{"compound": "NbWSnS₆", "system": "freestanding sheet", "method": "DFT-r2SCAN", "cell length a [angstrom]": 3.368, "lattice parameter b [angstrom]": 17.75, "thickness between the outermost atoms [angstrom]": 3.188}
{"compound": "ScRhZn₄", "space_group": "F4̄3m, No. 216", "system": "W-on-Sc substitution, sublattice concentration 1/4", "method": "DFT-r2SCAN", "cell length a [angstrom]": 6.984, "average distance from the dopant site to its 16 nearest neighbors [angstrom]": 2.893, "volume change per atom [%]": -0.978}